Simulation summary

compound, space group, case, method, remark, result
Ge₄SnSi₂C, "Pm, no. 6", -, GGA-PBEsol, -, N(E) within ~0.4 eV of E_F 0.246 states/eV per atom; highest Gamma-point phonon wavenumber of the calculated cell 552.0 cm⁻¹; ΔH_mix relative to Ge₄Si₃C (Pm) and Ge₄Sn₃C (Pm) 71.38 meV atom⁻¹
BaMgGe, "P4/nmm, no. 129", -, LDA, -, N(E) within ~0.4 eV of E_F 0.191 states/eV per atom
Sr₄Pd₃PtAs₄, "C2, no. 5", -, GGA-PBEsol, -, N(E) within ~0.4 eV of E_F 0.424 states/eV per atom; G_VRH 33.90 GPa; Hill Young's modulus E_H 88.96 GPa; highest Gamma-point phonon wavenumber of the calculated cell 223.1 cm⁻¹; ΔH_mix relative to SrPtAs (I41md) and SrPdAs (I41md) -1.453 meV atom⁻¹; VRH Poisson's ratio 0.312
Mg₄Mn₄Si₃Ge, "I4mm, no. 107", "uniaxially strained by +1.5% along [110], zero transverse strain", HISS, not the ground state, N(E) within ~0.4 eV of E_F 0.235 states/eV per atom; degree of spin polarisation around E_F -16.16 %; highest spin moment of any atom 4.363 μ_B